## RuO2(110)-supported In_4 cluster (bare support), lowest flat-lying form
PBEsol results
remark: the slab's magnetism may be an artefact
minimum In-In interatomic distance in the cluster: 2.97 Å
shortest bond length to surface O: 2.11 Å
total Bader charge of the cluster: 2.41 e
cluster-projected net spin moment, Hirshfeld scheme: 0.0 μB
cluster/support interaction energy with the isolated cluster kept at its adsorbed geometry (positive for attraction): 7.36 eV

## 6-atom In cluster on clean beta-phase Si3N4(0001), lowest flat-lying form
r2SCAN+rVV10 results
remark: the surface is metastable, as it has a lower form
minimum In-In interatomic distance in the cluster: 2.87 Å
shortest bond length to surface N: 2.21 Å
total Bader charge of the cluster: 3.40 e
cluster-projected net spin moment, Hirshfeld scheme: 0.0 μB
cluster/support interaction energy with the isolated cluster kept at its adsorbed geometry (positive for attraction): 15.03 eV

## cluster of 2 In atoms on a single layer of 1T-SnS2, lowest flat-lying form
r2SCAN+rVV10 results
minimum In-In interatomic distance in the cluster: 3.84 Å
shortest bond length to surface S: 2.83 Å
total Bader charge of the cluster: 1.33 e
cluster-projected net spin moment, Hirshfeld scheme: 0.0 μB
cluster/support interaction energy with the isolated cluster kept at its adsorbed geometry (positive for attraction): 3.54 eV

## In_n cluster (n = 2) on a clean wurtzite ZnO(10-10) slab, lowest heaped or upright form
r2SCAN+rVV10 results
remark: the heaped form may be barely stable, or a saddle
minimum In-In interatomic distance in the cluster: 2.94 Å
shortest bond length to surface O: 2.24 Å
total Bader charge of the cluster: 0.74 e
cluster-projected net spin moment, Hirshfeld scheme: 0.8 μB
cluster/support interaction energy with the isolated cluster kept at its adsorbed geometry (positive for attraction): 1.80 eV